{"formula": "Cu", "sg": "Fm3̄m, cubic", "case": "under uniaxial compression along [110], all other stress components relaxed", "xc": "DFT-PBEsol", "remark": "past the first instability in r2SCAN", "true stress in compression at 8% strain [GPa]": 24.6, "true stress in compression at 10% strain [GPa]": 35.3, "true stress in compression at 12% strain [GPa]": 48.9, "true stress in compression at 14% strain [GPa]": 65.5, "true stress in compression at 16% strain [GPa]": 85.9, "true stress in compression at 18% strain [GPa]": 110.4}
{"formula": "CoSi₂", "sg": "Fm3̄m, cubic", "case": "CaF2-type, [111] compression, all other stresses relaxed to zero", "xc": "RPBE", "true stress in compression at 0.8% strain [GPa]": 1.83, "true stress in compression at 2% strain [GPa]": 4.79, "true stress in compression at 4% strain [GPa]": 10.1, "true stress in compression at 6% strain [GPa]": 15.8}
{"formula": "Ta", "sg": "Im3̄m, cubic", "case": "under uniaxial compression along [110], all other stress components relaxed", "xc": "DFT-PBEsol", "true stress in compression at 11.2% strain [GPa]": 14.3, "true stress in compression at 12% strain [GPa]": 14.2, "true stress in compression at 12.5% strain [GPa]": 13.8, "true stress in compression at 13% strain [GPa]": 13.3, "true stress in compression at 14% strain [GPa]": 11.2}
{"formula": "Ga₂O₃", "sg": "C2/m, monoclinic", "case": "monoclinic β-Ga₂O₃ type, a > c > b, β = 104°, under uniaxial compressive stress along [100]", "xc": "DFT-r2SCAN", "true stress in compression at 10% strain [GPa]": 9.19, "true stress in compression at 12% strain [GPa]": 8.66}